Simulation summary

selenium–lutetium neutral-atom pair in isolation, pair potential normalized to the Coulomb repulsion of the bare nuclei, lowest electronic state obtained
functional: scalar-relativistic r²SCAN
remark: not checked against measurements
screening function at r = 0.35 Å: 0.0840
screening function at r = 0.4 Å: 0.0650
screening function at r = 0.45 Å: 0.0513
screening function at r = 0.5 Å: 0.0410
screening function at r = 0.6 Å: 0.0262
screening function at r = 0.7 Å: 0.0168

clean molybdenum (110) surface, reaction MoCl5 → MoCl4* + Cl* at a full inhibitor layer of 1-hexyne (bound by BuCCH → C6H9* + ½ H2; 5.9 per nm²), less one molecule per cell,, 1.54 nm² periodic slab model
functional: r²SCAN+rVV10
remark: not checked against measurements; other bonds change too; the inhibitors move aside, over an unknown barrier
reaction energy before product desorption, relative to the separated reactants: -2.17 eV

clean (101) face of TiO₂ in the anatase structure, F atom (in F5Mo; bonded to Mo, and to Ti of the surface; one of 2 alike) of reacted MoF6 (split into F5Mo (on O and Ti) and F (on Ti)), surface concentration Γ = 0.86 nm⁻²
functional: PBEsol ΔSCF on r²SCAN+rVV10 geometries
remark: not checked against measurements; other products may be lower
ΔBE(F 1s) vs. F bonded to Mo in MoF₆(g): -2.35 eV

scandium-doped wurtzite GaN (33.3% of cation sites) with dopants filling consecutive basal planes in turn, Ga₃₂Sc₁₆N₄₈ supercell, zero stress
functional: r²SCAN+rVV10
cell volume per cation: 24.58 Å^3
unit-cell c/a ratio: 1.610
ū (cell-averaged internal parameter): 0.3803

a-InGaZnO₄ (low density, 5.24 g/cc), Ga atom (bonded to 5 O; 3.67 Å from the defect) at interstitial H (charge -1; as a hydroxyl; nearest metals In at 2.6 Å, Zn at 2.6 Å, Ga at 3.0 Å, Ga at 3.0 Å and Ga at 3.1 Å)
functional: r2SCAN
remark: not checked against measurements; a learned potential made the glass; metals trap two of the electrons, and in HSE06 such forms are almost never as stable as charge +1; without the cell's charged background, about 0.2 eV higher per unit of positive charge; with the core hole its sign may differ
initial-state gallium 1s core-electron binding energy minus its mean value in the film without defects: -0.30 eV
defect-induced initial-state shift in the Ga 1s binding energy of the same atom: -0.39 eV

gaseous La(NH2)3⁺, doublet, cation of: triamidolanthanum
functional: ωB97X-D3(BJ)
shortest center-to-ligand La-N distance: 2.216 Å
maximum La–N distance (central atom to ligand): 2.372 Å
min ∠N-La-N: 64 deg
maximum N-La-N angle: 105 deg

third intermediate in the aqueous cleavage of the Si-N bond of Si(CH3)(NH2)2-NHSiH3 (a cluster model of SiCN) by H3PO4, 3 further explicit waters, etchant at 1 mol/L, associative path; at this point: adduct
functional: ωB97M-V/SMD//B3LYP-D4
Wiberg bond index of the Si–N bond to the leaving group: 0.45
IAO charge on the central Si atom: 1.68 e
IAO charge on the leaving N: -0.94 e
Wiberg bond index of the newly formed Si–O bond: 0.75

Al adatom on Rh(111) already carrying 9.9 AlCl species/nm², periodic surface cell of 1.01 square nanometres
functional: rev-vdW-DF2
remark: this method missed its lab check on clean surfaces; the layer rearranges into a higher form than its reference, and a lower one may exist
formation energy relative to the Al bulk phase: -0.65 eV
weakening of adsorption relative to the clean surface (positive if weaker): 0.46 eV

reaction Ru(Cp)* + O* → Ru* + cyclo[CH(O)CHCHCHCH]* on Ru(10-15)
functional: optB88-vdW//rev-vdW-DF2
remark: the same calculation in rev-vdW-DF2 missed its lab check; the saddle is only one stage's, and another may be higher; the barrier may be far too high, as the path may not begin at the reactant's lowest pose; DFT didn't follow the whole path
activation energy Ea (reference: reactants adsorbed separately): 2.34 eV

amorphous In-Ga-Zn oxide (In:Ga:Zn = 10:1:1), In atom (bonded to 6 O; to 5 O without the defect; 4.00 Å from the defect) at an O vacancy holding one H (charge -1; as H on metal; the missing O was bonded to 3 In; nearest metals In at 2.1 Å, In at 2.2 Å, In at 2.3 Å, In at 2.6 Å and In at 3.6 Å)
functional: LAK on r²SCAN geometries
remark: such values missed their lab check, which had only other elements; a learned potential made the glass; it may ionize in a larger cell; metals trap two of the electrons, and in HSE06 such forms are almost never as stable as charge +1
C_Q(¹¹⁵In): 234 MHz

AlN(0001) surface terminated by NH₂ on three quarters of the top Al and by NH₃ on the remaining quarter, Mo(CO)6 adsorbed, 1.00 nm² surface unit cell, gas-phase pressure of 10 Pa
functional: transition-state theory on rev-vdW-DF2//r²SCAN+rVV10
remark: not checked against measurements; the polar slab has an unscreened field
log₁₀ of the equilibrium fractional surface coverage of the undissociated molecule at 250 °C, reactions excluded: -10.1

Al on Zr's site in a stack of amorphous ZrO2 between TiN(001) electrodes with 5.2 more O per nm², 8.4 Å from the electrode's outer plane at interface 1, in the amorphous ZrO2, at a site bonded to 6 O, 8.6×10¹³ per cm²
functional: HSE06
remark: one site in one model; includes a wider rearrangement of the stack; a hybrid's energy for a metal is a doubtful reference; not checked against measurements
E_f(EF = electrode Fermi level) vs. fcc Al and hcp Zr: 1.77 eV

a free-standing (111) film of 5 cation layers cut from monoclinic (P21/c) Hf0.5Zr0.5O2, Hf and Zr in alternate planes, with 4 H2O taken up on each face per 49 Å² cell
functional: r²SCAN on r²SCAN+rVV10 geometries
remark: the same calculation in r2SCAN+rVV10 missed its lab check
specific surface energy (mean of both faces, relative to the crystal and free H2O at 0 K): -0.19 J m-2
ΔE per adsorbed H₂O with respect to the clean film (negative when adsorption is favored): -1.225 eV

gaseous SnH3(OMe)⁻, doublet, anion of: trihydrido(methoxo)tin
functional: ωB97X-D3(BJ)
remark: the ion is at best metastable
charge on the Sn atom from Hirshfeld population analysis (HPA): 0.01 e
minimum q_Hirshfeld among terminal H ligands of the central Sn atom: -0.20 e
highest net Hirshfeld charge among H atoms bonded only to the central Sn: -0.15 e
net Hirshfeld charge on the methoxide ligand: -0.49 e
Hirshfeld atomic spin population of tin: 0.60
minimum spin population (Hirshfeld) of a terminal hydrogen atom bound to the central tin: 0.01

monoclinic indium aluminum nitride (InAl₇N₈) (Cm, no. 8), point defect Zn_Al, ordered alloy, Wyckoff position 4b, coordinated by 4 N at an average distance of 1.90 Å
functional: DD-RSH-CAM
remark: a lower state may be missing; this method missed its lab check on levels
full width at half maximum of the emission band at 300 K for electron capture at charge 0: 0.55 eV

gas-phase DEA pathway of NbO₂(OH) with NbO₂⁻ as the ionic fragment and OH as the neutral fragment
functional: PBE0-D3(BJ)//ωB97X-D3(BJ)
remark: not checked against measurements
thermodynamic energy threshold E_thr at 0 K: 3.15 eV

SiH₃CH₂CHCH₂(ads) → SiH₂CH₂CHCH₂(ads) + H(ads) on Si-terminated PtSi(011) (axes b < a < c)
functional: harmonic transition-state theory on optB88-vdW//rev-vdW-DF2
remark: the same calculation in rev-vdW-DF2 missed its lab check on barriers; the saddle has no imaginary mode on a rigid slab; the barrier may be too low, as DFT didn't follow the whole path
log10 k_fwd (s⁻¹) at 200 °C: 6.9
log10 k_fwd (s⁻¹) at 300 °C: 7.7
log10 k_fwd (s⁻¹) at 400 °C: 8.2
log10 kb (s⁻¹ per site, unit coverages) at 300 °C: 1.2
log10 of the reaction probability per gas-surface collision at 300 °C: 0.0

chlorine–niobium neutral-atom pair in isolation, ΔE = E_pair − ΣE_atom, lowest electronic state identified
functional: scalar-relativistic r²SCAN
remark: not checked against measurements
E_int at R = 1.2 Å: 49.56 eV
E_int at R = 1.3 Å: 31.09 eV
E_int at R = 1.4 Å: 18.95 eV
E_int at R = 1.5 Å: 10.86 eV
E_int at R = 1.6 Å: 5.440 eV
E_int at R = 1.8 Å: -0.895 eV

BuSH adsorbed on Si(100)-(2×1), with one OH and one H on each dimer, and every OH on the same side of the row, adsorbed without dissociation, 0.85/nm²
functional: r²SCAN+rVV10
shortest hydrogen bond donated by the adsorbate's S-H group, H···O distance: 2.10 Å
largest Δd(S-C) on adsorption: 0.010 Å

Hf₀.₅Zr₀.₅O₂:In (Pca2₁, 12.5% cation-site substitution, 3.12% of O sites vacant for charge balance), zero stress, single Hf₁₄Zr₁₄In₄O₆₂ SQS, single domain, axis 1 ∥ long axis, axis 3 ∥ P (fluorite reference)
functional: r²SCAN+rVV10
remark: not checked against measurements
piezo coefficient d31: 2.6 pm/V
piezo coefficient d32: -4.8 pm/V
piezo coefficient d15: 2.3 pm/V
piezo coefficient d24: 10.8 pm/V

bare Mo(110) versus amorphous Si3N4 with 4.3 NH2 and 4.3 NH per nm², initial uptake of MoO2Br2 after the inhibitor (dimethylamino)trimethylsilane (100 Pa; a full layer wherever it stays), precursor at 10 Pa
functional: transition-state theory on rev-vdW-DF2//r²SCAN+rVV10 (no better than guessing on published processes)
remark: this method missed its lab check on sticking probabilities; first steps on ideal surfaces, not a film's selectivity; one patch of a glass that a learned potential made; the slab has a lower form; this approach missed its lab check on selectivity; uptake on Mo(110) may be too high
log10 of the uptake rate ratio of Mo(110) to Si₃N₄ at 250 °C: 0.0
log10 of the uptake rate ratio of Mo(110) to Si₃N₄ at 400 °C: 0.1
log10 of the uptake rate ratio of Mo(110) to Si₃N₄ at 550 °C: 0.3

normal Si–Si bond close to the interface between a nitrided SiO₂ film and a (001)-oriented Si substrate, 1.2 Å from interface 1 on the Si side
functional: HSE06
remark: one site in one model; shallow levels aren't counted
charge state of lowest formation energy over the whole Si band gap: 0.00 e

Ge(110) with H termination away from the reaction site, reaction Cl* + H* → HCl(g) (recombinative desorption) at two bonded surface atoms (Ge-Cl and Ge-H), 1.36 nm² simulation cell
functional: transition-state theory on RPBE//r²SCAN+rVV10
remark: r2SCAN+rVV10 missed its lab check on barriers; the products lie above the transition state
log10 of k in 1/s for the activated step at a temperature of 300 °C: -1.5
log10 of k in 1/s for the activated step at a temperature of 400 °C: 0.7
log10 of k in 1/s for the activated step at a temperature of 500 °C: 2.4

Zr_Hf point defect in suspended monolayer 1T-HfSe₂
functional: HSE06
remark: a lower bound, as the guest's own compounds aren't counted; not checked against measurements
formation energy of the neutral defect (Hf-rich, Zr from hcp Zr): -0.05 eV
formation energy of the neutral defect (Se-rich, Zr from hcp Zr): -4.70 eV

free-standing (001) slab of monoclinic (P21/c) HfO₂ with 6 cation layers, 26 Å² surface cell, 2 NH₃ added to each of the top and bottom faces
functional: LDA on r²SCAN+rVV10 geometries
remark: not checked against measurements; sensitive to the arrangement of H
vacuum-level difference ΔE_vac between the two sides (absolute value): 0.00 eV

bare Co(0001), reaction Ru(tmm)(CO)3 → C7H5O3Ru* + H* (by C-H scission; Ru(tmm)(CO)3 = tricarbonyl(trimethylenemethane)ruthenium) at a full inhibitor layer of butanethiol (bound by BuSH → C4H9S* + ½ H2; 6.1 per nm²), 1.47 nm² cell, gas at 10 Pa
functional: transition-state theory on rev-vdW-DF2//r²SCAN+rVV10
remark: not checked against measurements; from a constrained structure, not a true saddle; the final products' energy is unknown; the inhibitors move aside, over an unknown barrier; the top may be a constrained point on the way into the layer; with estimated vibrations
log10 of the net rate per site in s⁻¹ at 150 °C, ignoring competing reactions: -79.8
log10 of the net rate per site in s⁻¹ at 250 °C, ignoring competing reactions: -64.8
log10 of the net rate per site in s⁻¹ at 350 °C, ignoring competing reactions: -54.6

scandium–thallium neutral-atom pair in isolation, ΔE = E_pair − ΣE_atom, lowest electronic state identified
functional: scalar-relativistic Hartree-Fock
remark: not checked against measurements; lacks spin-orbit coupling, which matters here
E_int at R = 1 Å: 186.6 eV
E_int at R = 1.1 Å: 125.3 eV
E_int at R = 1.2 Å: 85.55 eV
E_int at R = 1.3 Å: 59.24 eV
E_int at R = 1.4 Å: 41.47 eV
E_int at R = 1.5 Å: 29.27 eV

rutile TiO₂ with 1 Ti replaced by In and 1 by Ta in a supercell of 8 formula units, stress-free monoclinic cell (Cm), most stable ordering examined, axes of the rutile prototype with a ≤ b, constant-strain values for one domain at 0 K
functional: LDA
remark: the same calculation in r2SCAN+rVV10 missed its lab check; functionals give different space groups; seems to include a switch that may be irreversible; the cell is polar, so this may be a frozen ferroelectric's response; undoped rutile TiO2 comes out much too soft
effective dielectric constant along the a axis over a ±1 MV/cm field range: 211
electric-field-induced polarisation at 1 MV/cm along the stiffer of the ±a directions: 16.08 μC/cm2
energy stored per unit volume at 1 MV/cm along a, in the less easily polarised sense: 6.87 J/cm³
electric-field-induced polarisation at 1 MV/cm along the softer of the ±a directions: 21.16 μC/cm2
stored energy density ∫E dP from 0 to 1 MV/cm along a, in the softer sense: 7.10 J/cm³

LiCu2Ge (Fm-3m)
functional: r2SCAN
remark: not checked against measurements
AFS (sum of spin-up and spin-down): 32.7 Å⁻²
⟨vF⟩: 11.4 ×10⁵ m/s
density of states at the Fermi level: 0.225 states/(eV atom)

pristine TiN(100), reaction imidazole → C3H3N2* + H* (by C-H scission, on the surface's metal atoms), 1.16 nm² surface unit cell, gas-phase pressure of 10 Pa
functional: transition-state theory on optB88-vdW//r²SCAN+rVV10
remark: r2SCAN+rVV10 missed its lab check on sticking probabilities; its electronic state is in doubt
Arrhenius activation energy of the reaction from the adsorbed state at 250 °C: 0.97 eV
log10 of the rate constant from the adsorbed state in s⁻¹ at 250 °C: 3.2
log10 of the reverse rate constant in s⁻¹ at 250 °C: 5.4
log10 of the reactive sticking probability at 250 °C: -3.9

4H-SiC(0001̄):H surface, reaction SiH4(g) + H* → SiH3* + H2(g) (exchange with a surface group; the molecule's Si atom gives one of its own H atoms to the leaving group, and takes the surface's) at a surface C atom, computational cell spanning 0.98 nm^2
functional: HSE06-D3(BJ)//r²SCAN+rVV10
remark: not checked against measurements
reactant Ead (negative for exothermic adsorption): -0.25 eV
E(separated products) − E(separated reactants): -0.31 eV
pre-desorption reaction energy E_rxn (vs. separated reactants): -0.38 eV
ΔE for desorption of the volatile product: 0.06 eV

orthorhombic intermetallic SrZn₅ (Pnma, no. 62), r2SCAN-relaxed structure, b < c < a
functional: HSE06
specific Sharvin conductance, (001) plane: 0.374 ×10¹⁵ S/m²
specific Sharvin conductance, (100) plane: 0.358 ×10¹⁵ S/m²
specific Sharvin conductance, (010) plane: 0.389 ×10¹⁵ S/m²
specific Sharvin conductance, (110) plane: 0.379 ×10¹⁵ S/m²
specific Sharvin conductance, (101) plane: 0.380 ×10¹⁵ S/m²
specific Sharvin conductance, (011) plane: 0.388 ×10¹⁵ S/m²